Q: What does HISS give for an O vacancy with added H and OH near the interface of amorphous SiO2 on amorphous InGaZnO4 (model 2) (5.7 Å into the amorphous SiO2 from interface 1) (remark: one site in one model; shallow levels aren't counted; a lower structure may be missing)?
A: The equilibrium charge state over the entire bandgap of amorphous InGaZnO4 is 0.00 e.

Q: What does HISS give for complex of one oxygen vacancy and 2 fluorine atoms near the a-Al2O3/a-InGaZnO4 interface (1.4 Å deep in a-Al2O3, measured from interface 2) (remark: one site in one model; shallow levels aren't counted)?
A: The equilibrium charge state over the entire bandgap of amorphous InGaZnO4 is 0.00 e.

Task: estimate the HSE06 result for a-HfO2/a-InGaZnO4 interface with a nearby oxygen vacancy (site in the amorphous InGaZnO4 film, 2.7 Å off interface 1, bonds to 1 gallium, 1 indium and 1 zinc) (remark: one site in one model; shallow levels aren't counted; a lower structure may be missing).
Answer: equilibrium charge state over the entire bandgap of amorphous InGaZnO4 2 e